Calculated properties

DD-PBE0 on HSE06 geometries run on alpha-quartz silicon dioxide (space group P3221), phosphorus dopant on a silicon site complexed with a nitrogen dopant on an oxygen site, charge +1, spin 1/2, about C1 symmetry, nucleus: O with 2 Si at 1.60 to 1.62 Å, 2.69 Å from the atom with the most spin finished: isotropic ¹⁷O hyperfine coupling a = -3.44 MHz, axial ¹⁷O hyperfine coupling b (A∥ = a + 2b) = -5.66 MHz, quadrupole coupling eQVzz/h of ¹⁷O = -5.54 MHz, net spin on the atom (in its Voronoi cell) = 0.028 electrons